Simulation summary

When Al(CH₃)₂Cl adsorbed on the (110) facet of Al₃Ta with Al as the terminating layer is calculated with rev-vdW-DF2, the d_min(Al_ads-Al_surf) is 2.69 Å, the nearest surface Ta distance from adsorbate Al is 2.79 Å, the nearest surface Al distance from adsorbate C is 2.16 Å, the nearest surface Al distance from adsorbate Cl is 2.41 Å, the longest aluminum-carbon bond length in the adsorbate is 2.29 Å and the d(Al–Cl) in the adsorbate is 2.37 Å.
When Cl_O in amorphous In-Ga-Zn-O (In:Ga:Zn = 2:1:2) (at an O site originally bonded to Zn at 2.01 Å, In at 2.08 Å, In at 2.19 Å, In at 2.24 Å, Fermi level at the conduction band minimum, against ½Cl2 and ½O2) is calculated with hybrid DFT (HSE06) (remark: a learned potential made the glass; not checked against measurements; one site in one model), the E_f (q = +1) is 2.16 eV.
We ran ωB97M-V//r2SCAN+rVV10 on the reaction O-H* + SiMe3(NMe2) → O-SiMe3* + HNMe2 (first ligand exchange) on monoclinic HfO₂(-111) with hydroxyl coverages of 2.3 OH/nm² (terminal) and 2.3 OH/nm² (bridging) (1.31 nm² cell) (remark: not checked against measurements; other bonds change too) and found that its reaction energy with both reactants and products at infinite separation is -1.17 eV, its E_rxn with the gaseous product still adsorbed, relative to the separated reactants is -1.60 eV and its E_des of the gaseous product is 0.42 eV.
We ran HSE06 ΔSCF on r2SCAN+rVV10 geometries on a Si atom (in C4H13N2Si; bonded to H and 2 N, and to Si of the surface) of the adsorbed product of the step Si-H* + SiH(NMe2)3 → Si-SiH(NMe2)2* + HNMe2 on H–Si(100)(2×1) with one Si–H bond per dimer atom (coverage 0.85 per nm²) (remark: its lab check passed, but had no case like this; the product may have lower forms) and found that its Si 2p3/2 core-level binding energy (CLBE, from the surface's pre-adsorption vacuum level, aligned to one measured peak) is 105.02 eV and its Si 2p3/2 CLS relative to the substrate component is 1.10 eV.
When an O atom (bonded to 2 Ga and 2 Zn; 3.24 Å from the defect) at an O vacancy (charge +2; the missing O was bonded to 4 Zn; nearest metals Zn at 2.4 Å, Zn at 2.5 Å, Zn at 2.5 Å, Zn at 2.7 Å and Zn at 3.6 Å) in amorphous gallium zinc oxide with an atomic Ga:Zn ratio of 1:5 is calculated with HSE06 on r2SCAN geometries (remark: such values missed their lab check; a learned potential made the glass), the ¹⁷O NMR quadrupolar coupling parameter C_Q is 3.12 MHz.
When pseudomorphic Ta on Os(0001) is calculated with r2SCAN+rVV10, the minimum principal heteroepitaxial strain from its own bcc (110) lattice (positive for tension) is -17.1 %, the maximum principal misfit strain against its own bcc (110) plane (positive in tension) is 1.5 % and the coherency strain relative to fcc (111) with the same volume per atom (tensile positive) is -7.0 %.
We ran transition-state theory on ωB97M-V//r2SCAN+rVV10 on the reaction Ru(chd)(CO)3 → Ru(chd)(CO)2* + CO (Ru(chd)(CO)3 = tricarbonyl(1,3-cyclohexadiene)ruthenium) at a full inhibitor layer of (dimethylamino)trimethylsilane (bound by SiMe3(NMe2) + H* → SiC3H9* + C2H7N; 2.8 per nm²), less one molecule per cell, on amorphous SiO2 with 4.1 OH per nm² (1.45 nm² cell, gas at 10 Pa) (remark: not checked against measurements; a product has no bond to the surface, and might desorb; one patch of a glass that a learned potential made; the slab has a lower form; with estimated vibrations) and found that its lg(r_net / s⁻¹) per site, competing pathways excluded, T = 150 °C is -9.9, its lg(r_net / s⁻¹) per site, competing pathways excluded, T = 250 °C is -8.1 and its lg(r_net / s⁻¹) per site, competing pathways excluded, T = 350 °C is -6.8.
When gaseous MoCl2(NMe2)⁺ (triplet, cation of: dichloro(dimethylamido)molybdenum) is calculated with ωB97M-V//ωB97X-D3(BJ) (remark: the singlet is spin-contaminated, so the true gap is probably about twice this), the singlet energy relative to the triplet (without ZPE) is 0.30 eV.
When the gas-phase dissociation SiH2(SiMe3)⁻ → SiH2 + SiMe3⁻ is calculated with ωB97M-V//ωB97X-D3(BJ) (remark: not checked against measurements), the E_diss at 0 K is 3.16 eV.
When the reaction Ta-O + H2 → Ta-H + H-O of one molecule with one Ta-O bond in vitreous Ta₂O₅ (at one 1.95 Å bond picked as typical, with the attacked Ta bonded to 6 O, and the leaving O to 2 Ta at an angle of 145° to the bond, at the transition state) is calculated with r2SCAN+rVV10 (remark: a learned potential made the glass; other bonds change too; reducing the cations instead may be far more favourable; the attacked bond doesn't fully break; a higher saddle may lie on the way; the search may have missed a lower form), the Bader effective charge of the Ta being attacked is 2.92 e, the net Bader charge on the departing O is -1.23 e, the Bader charge of the molecule's attacking hydrogen is -0.41 e and the QTAIM charge of the transferred H atom is 0.65 e.
We ran RPBE + transition-state theory with a kT/h prefactor on a Si dangling bond (backed by two O and one Si) near the interface of SiO2 on Si(110) (1.4 Å into the amorphous SiO2 from interface 1, total charge 0, reaction: Si• + H2O → Si-OH + H) (remark: one path at one site in one model; the released atom ends up bonded, not free; an end point may not be fully relaxed; more than one step, with one saddle converged; not checked against measurements) and found that its log10 of the backward rate constant in s⁻¹, including ZPE correction, at 125 °C is 1.2 and its log10 of the backward rate constant in s⁻¹, including ZPE correction, at 400 °C is 6.2.
We ran hybrid DFT (HSE06) on O-site vacancy in amorphous quaternary In–Ga–Zn–O, In:Ga:Zn = 2:1:1 (171-atom sample no. 6, Fermi level at the conduction band minimum, against ½O2) (remark: a learned potential made the glass; not checked against measurements) and found that its formation energy of the most favorable site in the +2 charge state is 1.81 eV and its formation energy of the most favorable site in the 0 charge state is 2.50 eV.